First-principles data

Within r²SCAN, the (100) facet of LiSc4O5 (space group I4/m) is found to have a workfunction of 3.31 eV.

The (110) surface of zinc-blende GaBi (space group F-43m) was studied in r²SCAN, where its workfunction equals 4.15 eV.